Formula; Symmetry; System; Functional; Remark; Defect formation enthalpy ΔH_f [eV]
KO4I; I41/a; neutral I vacancy, 24-atom cell, from the pure elements; PBE; doubtful; 2.14